DFT results

Task: estimate the transition-state theory on r²SCAN+rVV10 result for an individual Ir ad-atom on Ir(111) whose topmost layer has one in four atoms replaced by Ge (remark: not checked against measurements; the adatom is metastable, as it's lower once it enters or rearranges the surface; the adatom is partly embedded, or the surface buckles under it; the added element's arrangement is assumed).
Answer: hopping rate per path in the easiest direction at 25 °C 720 s⁻¹, hopping rate per path in the easiest direction at 100 °C 65000 s⁻¹, hopping rate per path in the easiest direction at 250 °C 1.1e+07 s⁻¹ and hopping rate per path in the easiest direction at 400 °C 1.9e+08 s⁻¹

Task: estimate the transition-state theory on RPBE with r²SCAN+rVV10's prefactor result for a single Cu adatom on one layer of pseudomorphic Nb on W(110) (remark: not checked against measurements; the added element's arrangement is assumed).
Answer: hopping rate per path in the easiest direction at 25 °C 2.8e+08 s⁻¹, hopping rate per path in the easiest direction at 100 °C 1.5e+09 s⁻¹, hopping rate per path in the easiest direction at 250 °C 9.7e+09 s⁻¹ and hopping rate per path in the easiest direction at 400 °C 2.8e+10 s⁻¹

Q: What does transition-state theory on PBEsol with r²SCAN+rVV10's prefactor give for a single Si adatom on bare AlN(10-10) (remark: the same calculation in r2SCAN+rVV10 missed its lab check on barriers)?
A: The hopping rate per path in the easiest direction at 25 °C is 7.7e+08 s⁻¹, the hopping rate per path in the easiest direction at 100 °C is 4.4e+09 s⁻¹, the hopping rate per path in the easiest direction at 250 °C is 3.1e+10 s⁻¹ and the hopping rate per path in the easiest direction at 400 °C is 9.3e+10 s⁻¹.

Task: estimate the transition-state theory on RPBE with r²SCAN+rVV10's prefactor result for W/Cu(111) (single adatom, 3% biaxial tensile strain) (remark: not checked against measurements; only a scale, as the barrier is under 3 kT).
Answer: hopping rate per path in the easiest direction at 25 °C 6.9e+11 s⁻¹, hopping rate per path in the easiest direction at 100 °C 8e+11 s⁻¹, hopping rate per path in the easiest direction at 250 °C 9.6e+11 s⁻¹ and hopping rate per path in the easiest direction at 400 °C 1.1e+12 s⁻¹

Q: What does transition-state theory on HSE06//r²SCAN+rVV10 with r²SCAN+rVV10's prefactor give for Al_1 on clean GaN(10-10) (remark: the same calculation in r2SCAN+rVV10 missed its lab check on barriers)?
A: The hopping rate per path in the easiest direction at 25 °C is 1.5e+07 s⁻¹, the hopping rate per path in the easiest direction at 100 °C is 1.8e+08 s⁻¹, the hopping rate per path in the easiest direction at 250 °C is 3.1e+09 s⁻¹ and the hopping rate per path in the easiest direction at 400 °C is 1.5e+10 s⁻¹.

Q: What does transition-state theory on RPBE with PBEsol's prefactor give for an individual Rh ad-atom on Rh(111) whose topmost layer has one in four atoms replaced by W (remark: not checked against measurements; the program warned about an electronic state; the added element's arrangement is assumed)?
A: The hopping rate per path in the easiest direction at 25 °C is 1.5e-05 s⁻¹, the hopping rate per path in the easiest direction at 100 °C is 0.043 s⁻¹, the hopping rate per path in the easiest direction at 250 °C is 370 s⁻¹ and the hopping rate per path in the easiest direction at 400 °C is 58000 s⁻¹.

Q: What does transition-state theory on PBEsol with r²SCAN+rVV10's prefactor give for a single Al adatom on monolayer MoS2 (remark: the same calculation in r2SCAN+rVV10 missed its lab check on barriers; the program warned about an electronic state)?
A: The hopping rate per path in the easiest direction at 25 °C is 4.5e+08 s⁻¹, the hopping rate per path in the easiest direction at 100 °C is 3e+09 s⁻¹, the hopping rate per path in the easiest direction at 250 °C is 2.6e+10 s⁻¹ and the hopping rate per path in the easiest direction at 400 °C is 8.5e+10 s⁻¹.

Q: What does transition-state theory on r²SCAN+rVV10 give for an isolated Mg adatom on graphene (remark: this method missed its lab check on barriers; the prefactor is assumed, and may be tenfold off; only a scale, as the barrier is under 3 kT)?
A: The hopping rate per path in the easiest direction at 25 °C is 5.7e+12 s⁻¹, the hopping rate per path in the easiest direction at 100 °C is 7.3e+12 s⁻¹, the hopping rate per path in the easiest direction at 250 °C is 1e+13 s⁻¹ and the hopping rate per path in the easiest direction at 400 °C is 1.4e+13 s⁻¹.